r2SCAN+rVV10 predicts that Si2H6 adsorbed on F-terminated Si(100)-(2×1) with one F per dimer atom (molecular adsorption, coverage 0.85 nm⁻²) (remark: at best metastable, as a reacted form is lower in r2SCAN+rVV10) has an adsorbate-induced shift of the vacuum level of -0.16 eV.